According to PBE0, antifluorite sodium selenide has a computed energy gap of 3.63 eV.
Experimentally, Y3Fe5O12 (Ia-3d) has an ordered moment of 3.75 μB (garnet, for Fe, octahedral (a) site, polarized neutron diffraction). At the revPBE+D3 level, YIG (space group Ia$\bar{3}$d) shows a spin moment of iron of 3.56 μ_B.